Simulation summary

crystal & space group & case & method & remark & result \\
\hline
LaAg$_{5}$S$_{4}$ & No. 12 & - & r2SCAN & - & formation energy -0.7 eV/atom \\
Ruddlesden-Popper distrontium stannate & No. 139 & -3% uniaxial strain along [110] & r2SCAN & - & energy relative to the unstrained cell 7.501 meV/atom; uniaxial stress, positive in tension -5.249 GPa \\
BaZn$_{2}$As$_{2}$ & No. 164 & -1% biaxial strain in the (0001) plane & PET-OMAD-S (machine-learned potential) & - & energy relative to the unstrained cell 1.551 meV/atom; mean in-plane stress, positive in tension -1.089 GPa \\
K$_{3}$In$_{2}$Br$_{5}$ & No. 139 & -1.2% biaxial strain in the (100) plane & PBEsol & - & theoretical smallest direct gap 1.475 eV \\
W5Sn & Cmmm & - & r2SCAN & - & density of states within about 0.2 eV of the Fermi level 0.722 states/eV per atom \\
MnRu$_{5}$Co$_{6}$ & No. 65 & on the lattice of MnFe5Co6 & HSE06 & - & net magnetic moment 1.3 μB/atom \\
Li2CuBiS4 & I-42m & - & MACE-MPA-0 (machine-learned potential) & without LO-TO splitting & highest zone-center phonon frequency 371 cm-1 \\
BaP$_{2}$O$_{4}$H$_{4}$ & No. 68 & +0.5% uniaxial strain along [001] & r2SCAN+D4 & - & mean electron effective mass 0.72 m_e \\
Sm$_{2}$Mn$_{2}$In & No. 127 & - & PBE & - & lattice constant a 7.476 Å; lattice constant c 4.122 Å \\
AgCu$_{2}$Al$_{3}$ & No. 164 & - & PBEsol & - & volume 14 Å³/atom \\
Cu$_{2}$In$_{2}$SiGeSe$_{8}$ & No. 5 & - & PBEsol & - & volume 25 Å³/atom \\
Mg$_{3}$ZnTi$_{2}$Si$_{2}$O$_{12}$ & No. 1 & - & LAK & - & volume 11 Å³/atom \\
Zr$_{2}$WC$_{2}$ & No. 127 & - & PBEsol & - & volume 13 Å³/atom \\
Ti$_{2}$MnFeIr$_{2}$Al$_{2}$ & No. 115 & - & HSE06 & doubtful: the run may have ended in a false, metastable or unconverged electronic or spin state & net magnetic moment 0.1 μB/atom \\
Heusler FeCo$_{2}$Ge & - & +1% biaxial strain in the (001) plane & CHGNet 0.3.0 (machine-learned potential) & - & energy relative to the unstrained cell -0.587 meV/atom; mean in-plane stress, positive in tension -0.700 GPa \\
ordered Zr$_{0.25}$Ti$_{0.75}$O$_{2}$ & No. 6 & -2.4% uniaxial strain along [010] & r2SCAN & - & lattice constant a 4.993 Å; lattice constant b 2.977 Å; lattice constant c 9.631 Å; density 4.210 g/cm³; mean distance to the nearest neighbour 1.930 Å; shortest distance from Ti to its first shell of neighbours 1.879 Å \\
La4Ir3Ge & Pmm2 & at 3 GPa & SCAN+rVV10 & - & density of states within about 0.2 eV of the Fermi level 0.568 states/eV per atom \\
HfNb$_{3}$O$_{8}$ & No. 166 & -1% biaxial strain in the (0001) plane & MS-B86bl & - & density of states within about 0.4 eV of the Fermi level 0.873 states/eV per atom \\
MgGe$_{2}$Sn$_{2}$O$_{5}$ & No. 8 & - & HSE06 & - & theoretical smallest direct gap 2.541 eV \\
LiSc$_{2}$NbO$_{6}$ & No. 14 & - & r2SCAN & - & formation energy -3.3 eV/atom \\
YAu$_{2}$GaAl & No. 129 & - & OFR2 & - & density of states within about 0.2 eV of the Fermi level 0.466 states/eV per atom \\
LaCeCu$_{2}$Si$_{2}$ & No. 187 & - & LDA & - & net magnetic moment 0.1 μB/atom \\
ordered Ta$_{0.5}$Nb$_{0.5}$C & No. 6 & - & optB88-vdW & doubtful: it includes the strain energy of another functional's geometry & energy relative to the P2/m order 1.675 meV/atom \\
Na$_{2}$ScBiSe$_{2}$S$_{2}$ & No. 10 & +1.5% biaxial strain in the (001) plane & LDA & - & median energy of the optical transitions 3.881 eV \\
SrWF$_{6}$ & No. 166 & - & PBEsol & - & density 5.909 g/cm³; mean distance to the nearest neighbour 2.046 Å; lattice constant a 7.216 Å; lattice constant c 7.207 Å; mean distance from the W site to its 6 nearest neighbours 1.961 Å \\
VFeCoNi & No. 47 & - & LDA & - & volume 10 Å³/atom \\
Mg$_{2}$SnS$_{2}$Te & No. 139 & - & PET-MAD-S 1.6 (machine-learned potential) & - & formation energy -0.9 eV/atom \\
Co$_{2}$NiPd & No. 129 & - & HSE06 & - & net magnetic moment 1.2 μB/atom \\
diarsenic triselenide & - & 2D sheet, +1.2% biaxial strain in its plane & r2SCAN & - & energy relative to the unstrained cell 1.466 meV/atom; mean in-plane stress, positive in tension 0.569 N/m \\
Li8Se3SO16 & P2 & - & r2SCAN & - & mean electron effective mass 0.79 m_e \\
Ba$_{2}$MnB$_{2}$O$_{6}$ & No. 12 & spins ferromagnetic & DD-RSH-CAM & - & largest spin moment on one atom 4.687 μB \\
CsRbAuBr$_{4}$ & No. 47 & - & TPSS & - & density of states within about 0.2 eV of the Fermi level 0.455 states/eV per atom \\